First-principles data

Crystal & Method & Remark & ΔEm, N interstitial [eV] \\
\hline
N diffusion in the fcc Au matrix, away from grain boundaries & PBEsol & the same calculation in r2SCAN missed its lab check & 0.73 \\